DFT results

When chalcopyrite CuBSe$_{2}$ is calculated with derived from a search for surface states (r2SCAN), the fraction of the bulk semilocal band gap retained at the surface is 66 %.